Simulation summary

The band of the Si-Si stretch of SiH3 bonded to Si (mixed with the motion of the slab's own bonds; one mode per cell) at the reacting site after the step Si2H6(g) → SiH3* + SiH3* (at two bonded surface atoms (bare Si and bare Ge)) on Si(110) surface with all other sites capped by H (1.3 nm² supercell) was studied in GGA-PBEsol (remark: not checked against measurements; the product may have lower forms; less sure, as it couples to atoms that were held; rough, from few k-points), where its I_IR per cell (in-plane, x + y) equals 13 km/mol.